Lu_Mg in antifluorite magnesium germanide in Fm3̄m (substitution level 1/32) was studied in AM05, where its energy of substitution equals -0.17 eV.

Within BEEF-vdW, Pt substituting for Ag (next to 8 Ag and 4 Sn) in Ag7In2Ga2Sn in Cmmm (1 in 14) (remark: doubtful: it includes the strain energy of another functional's geometry) is found to have an energy of substitution of -0.33 eV.

Within PET-OMat-S (machine-learned potential), Fe_Mn in φ-Al₁₀Mn₃ (substitution level 1/6) is found to have an energy of substitution of -0.13 eV.

Within r2SCAN meta-GGA, Lu_Sc in tetragonal Al₃TiSc₄ in P4/mmm (substitution level 1/16) is found to have an energy of substitution of 0.19 eV.